Calculated properties

MnCo2Pb [Fm-3m], -1.5% uniaxial strain along [001]
functional: GGA-PBEsol
D(E) averaged from about 0.2 eV below to about 0.2 eV above E_F: 0.399 states/eV per atom
Fermi velocity averaged over the Fermi surface: 4.975 10⁵ m/s
maximum local spin moment: 3.181 Bohr magnetons
ΔE vs. the undeformed cell: 1.048 meV/atom
uniaxial stress (tension positive): -1.677 GPa

Ge₂C₃ [C2/m, No. 12]
functional: GFN1-xTB (tight binding)
volume per atom: 11.3 Å3/atom